- lanthanum ruthenium germanide La8RuGe2 (C2/m): r2SCAN meta-GGA field gradient Vzz (Ru) -6.35 ×10²¹ V/m², field gradient's asymmetry (Ru) 0.22, quadrupole coupling size (Ru) 70.7 MHz, highest NQR line (Ru) 21.0 MHz, field gradient Vzz (Ge) 3.53 ×10²¹ V/m², field gradient's asymmetry (Ge) 0.56
- cobalt palladium selenide CoPd5Se (P4/mmm): r2SCAN meta-GGA log moment slope with log volume 0.17, hydrostatic bulk modulus 151 GPa
- AlSbSe3 (Cmc2_1): r2SCAN+rVV10 field gradient Vzz (Al) -2.23 ×10²¹ V/m², field gradient's asymmetry (Al) 0.08, quadrupole coupling size (Al) 7.91 MHz, highest NQR line (Al) 2.37 MHz, field gradient Vzz (Sb) -3.16 ×10²¹ V/m², field gradient's asymmetry (Sb) 0.79
- Au3GeSb (C2/m): r2SCAN meta-GGA interband ε2 (3 eV) 12, interband ε2 (5 eV) 5.8
- Fe-Zn compound Fe3Zn5 (Cmmm): r2SCAN meta-GGA calculated band gap 0.00 eV
- Y-Pd-Ga compound Y3Pd3Ga8 (Immm): r2SCAN meta-GGA interband ε2 (3 eV) 19, interband ε2 (5 eV) 7.9
- zirconium titanium silicide ZrTiSi (I4/mmm): r2SCAN meta-GGA bulk modulus 134 GPa
- C10H12CoNO7P (P-1): r2SCAN+rVV10 gap slope with pressure -127 meV/GPa, calculated gap slope with log volume 2.71 eV, calculated least direct gap slope with log volume 2.72 eV, log moment slope with log volume 0.00, hydrostatic bulk modulus 21.4 GPa
- La-Cu-Al compound La3Cu4Al2 (C2/m): r2SCAN meta-GGA energy of formation -0.32 eV per atom
- barium niobium oxide Ba3Nb2O7 (I4/mmm): r2SCAN meta-GGA interband ε2 (0.5 eV) 3.3, interband ε2 (0.75 eV) 7.4, interband ε2 (1 eV) 16, interband ε2 (1.25 eV) 4.2, interband ε2 (1.5 eV) 0.96, interband ε2 (2 eV) 0.18
- C18H32CdN6O8 (C2): r2SCAN+rVV10 energy above hull 110 meV/atom, cohesive energy 4.52 eV/atom, density 1.59 g/cm³
- potassium copper palladium fluoride K2CuPdF6 (I4/mmm): r2SCAN meta-GGA mean electron mass 2.40 electron masses